At the r2SCAN+rVV10 level, HfSn2F8 (C2/m) shows a volume per atom of 17 Å3/atom.
At the r2SCAN+rVV10 level, cubic Laves phase lanthanum dialuminide shows a volume per atom of 22 Å3/atom.
According to r2SCAN+rVV10, Ge₄Te₃S (R3m) has a volume per atom of 26 Å3/atom.
At the r²SCAN level, Y₂Ag (I4/mmm) shows a volume per atom of 27 Å3/atom.